DFT results

Calculations on an O atom (neighbours Ga at 1.80 Å (which has 4 O), Zn at 1.90 Å (4 O), Zn at 1.97 Å (5 O); 3.32 Å from the defect) at an O vacancy holding one H (charge +1; as H on metal; the missing O was bonded to 1 Ga and 3 Zn; nearest metals Zn at 1.6 Å, Ga at 2.3 Å, Zn at 2.5 Å, Ga at 3.0 Å and Zn at 3.2 Å) in amorphous indium gallium zinc oxide with an atomic ratio of In:Ga:Zn = 1:3:6 with HSE06 on r2SCAN geometries (remark: such values missed their lab check; a learned potential made the glass) yield a ¹⁷O quadrupolar coupling constant C_Q of 5.74 MHz and a quadrupole asymmetry parameter η of 0.16.

With r2SCAN meta-GGA, we obtain for an O atom (bonded to 3 Ga; 1.92 Å from the defect) at interstitial H (charge -1; as a hydroxyl; nearest metals Ga at 2.5 Å, Ga at 2.5 Å, Ga at 2.5 Å, Zn at 2.6 Å and Ga at 3.2 Å) in amorphous Ga-Zn oxide (Ga:Zn = 5:1) (remark: such values missed their lab check; a learned potential made the glass; metals trap two of the electrons) a ¹⁷O quadrupolar coupling constant C_Q of 3.67 MHz and a quadrupole asymmetry parameter η of 0.73.